Computed values

Calculations on RbBiBe2F8 [R32] with HSE06 yield a theoretical energy gap of 7.05 eV. With HSE06, we obtain for cubic HfCoRuIn [F-43m] a theoretical energy gap of 0.00 eV. Calculations on rhombohedral CdPdF6 [R-3] with HSE06 yield a theoretical energy gap of 4.08 eV. With HSE06, we obtain for monoclinic Ca2Cr2O7 [C2/m] a theoretical energy gap of 2.12 eV. Calculations on monoclinic ScGaO3 [C2/c] with HSE06 yield a theoretical energy gap of 5.30 eV. With HSE06, we obtain for K4PbF6 [R-3c] a theoretical energy gap of 6.15 eV. Calculations on tetragonal RbCdClF2 [P4mm] with r²SCAN yield a theoretical energy gap of 4.05 eV. With HSE06, we obtain for monoclinic Ba6As2O [P2_1/c] a theoretical energy gap of 0.00 eV. With r²SCAN, we obtain for hexagonal ordered Hf2In0.5Ga0.5N [P-6m2] a theoretical energy gap of 0.00 eV. With HSE06, we obtain for monoclinic MgAsS3 [C2/m] a theoretical energy gap of 3.17 eV. Calculations on monoclinic KAgSc2Br8 [P2/m] with HSE06 yield a theoretical energy gap of 3.17 eV. Calculations on Na2PbRh2O6 [C2/m] with HSE06 yield a theoretical energy gap of 2.27 eV.